Crystal, Space group, System, Method, Result
Ir, Fm3̄m, "aluminum as a solute on the (111) face, unreconstructed, with the B step (close-packed, with a triangular microfacet), on the vicinal (332) surface with terraces 12.5 Å wide, one Al per 8.1 Å of step, with Al in place of a top-layer Ir atom at the step's foot", PBEsol, "height relative to the unrelaxed step edge -2.09 Å; signed horizontal distance from the ideal, unrelaxed step edge (downhill positive) 0.91 Å; d_min(Al-Ir) 2.59 Å"
Co, Fm3̄m, "atomic F adsorbate on the (111)-oriented surface, unreconstructed, with the B step (close-packed, with a triangular microfacet), on the vicinal (332) surface with terraces 11.3 Å wide, one F per 7.3 Å of step, with F at the step, bonded to 2 Co of the step's edge", PBEsol, "height relative to the unrelaxed step edge 1.26 Å; signed horizontal distance from the ideal, unrelaxed step edge (downhill positive) 0.62 Å; d_min(F-Co) 1.91 Å"
Rh, Fm-3m, "solute Ag on the (111) surface, unreconstructed, with the B step (close-packed, with a triangular microfacet), on the vicinal (332) surface with terraces 12.3 Å wide, one Ag per 8.0 Å of step, with Ag in place of a top-layer Rh atom at the step's foot", PBEsol, "height relative to the unrelaxed step edge -2.05 Å; signed horizontal distance from the ideal, unrelaxed step edge (downhill positive) 0.87 Å; d_min(Ag-Rh) 2.66 Å"